Computed values

Within BEEF-vdW, As3 Nb3 P1 Sb2 Ta3 (space group C2) (-0.75% biaxial strain in the (001) plane) is found to have a strain energy per atom of 2.487 meV per atom and a mean biaxial stress (tension positive) of -2.742 GPa.